ordinary As-As bond with an additional chlorine atom close to the interface between an Al<sub>2</sub>O<sub>3</sub> overlayer and As-terminated In<sub>0.5</sub>Ga<sub>0.5</sub>As(001), 1.2 Å into the In<sub>0.5</sub>Ga<sub>0.5</sub>As from its upper (001) interface with Al<sub>2</sub>O<sub>3</sub>, arsenic-terminated (interface 1) | TASK (remark: one site in one model; one charge is only metastable; includes a wider rearrangement of the stack; the same calculation in HSE06 missed its lab check) | +2/+1 trap level above the In<sub>0.5</sub>Ga<sub>0.5</sub>As valence band edge: -0.43 eV